First-principles data

orthorhombic MoNb (Imma, No. 74) | optPBE-vdW | N(E) within ~0.2 eV of E<sub>F</sub>: 0.614 states/eV per atom | ⟨v<sub>F</sub>⟩: 6.627 10⁵ m/s | polarization-averaged intraband plasma energy: 7.298 eV | direction-averaged ρλ: 7.334 10⁻¹⁶ Ω m²
trigonal Ir<sub>2</sub>HfSc<sub>2</sub> (P-3m1, No. 164), uniaxially strained by +0.75% along [11-20] | r2SCAN | N(E) within ~0.2 eV of E<sub>F</sub>: 0.555 states/eV per atom | ΔE vs. the undeformed cell: 0.501 meV/atom | uniaxial tensile stress (negative in compression): 1.073 GPa
monoclinic MoTi<sub>4</sub> (C2/m, No. 12) | LDA | N(E) within ~0.2 eV of E<sub>F</sub>: 1.395 states/eV per atom
MoPt2-type Pt<sub>2</sub>V | HSEsol | N(E) within ~0.2 eV of E<sub>F</sub>: 0.468 states/eV per atom | ⟨v<sub>F</sub>⟩: 6.785 10⁵ m/s
NaCl-type indium(II) telluride, uniaxially strained by -3% along [111] | WC | N(E) within ~0.2 eV of E<sub>F</sub>: 0.481 states/eV per atom | ⟨v<sub>F</sub>⟩: 9.648 10⁵ m/s
rhombohedral WTi<sub>3</sub>C<sub>4</sub> (R-3m, No. 166) | HSE12+SOC | N(E) within ~0.2 eV of E<sub>F</sub>: 0.154 states/eV per atom
cubic Al<sub>4</sub>YSr (F-43m, No. 216), -1% biaxial strain parallel to (110) | PBEsol | N(E) within ~0.2 eV of E<sub>F</sub>: 0.569 states/eV per atom | ΔE vs. the undeformed cell: 1.932 meV/atom | mean in-plane stress σ<sub>∥</sub> (positive = tensile): -1.535 GPa
hexagonal Cd<sub>4</sub>AuZr (P6/mmm, No. 191) | LDA | N(E) within ~0.2 eV of E<sub>F</sub>: 0.502 states/eV per atom
orthorhombic CaSrBa<sub>2</sub> (Cmmm, No. 65) | HSE06 | N(E) within ~0.2 eV of E<sub>F</sub>: 1.080 states/eV per atom
hexagonal GaTi<sub>4</sub>GeN<sub>2</sub> (P-6m2, No. 187) | AM05 | N(E) within ~0.2 eV of E<sub>F</sub>: 0.470 states/eV per atom
tetragonal Co<sub>2</sub>SrGe<sub>2</sub> (I4/mmm, No. 139) | optPBE-vdW | N(E) within ~0.2 eV of E<sub>F</sub>: 0.496 states/eV per atom
orthorhombic Al<sub>2</sub>CuZnAg<sub>4</sub> (Cmmm, No. 65) | LDA | N(E) within ~0.2 eV of E<sub>F</sub>: 0.229 states/eV per atom